When Cl6RuTl2 [No. 139] is calculated with r2SCAN+rVV10, the density-of-states mass of conduction electrons is 7.9 m0, the effective conduction band density of states (300 K) is 5.6e+20 per cm³, the energy difference from the first conduction band to the next with the same spin is 0.00 eV, the hole effective mass is 5.5 m0, the valence band DOS mass is 6.6 m0 and the NV (300 K) is 4.3e+20 per cm³.
When C3H7N4Cl [No. 15] is calculated with r2SCAN+rVV10, the density-of-states mass of conduction electrons is 5.1 m0, the effective conduction band density of states (300 K) is 2.9e+20 per cm³, the energy separation to the next conduction band is 0.03 eV, the hole effective mass is 4.0 m0, the valence band DOS mass is 5.6 m0 and the NV (300 K) is 3.3e+20 per cm³.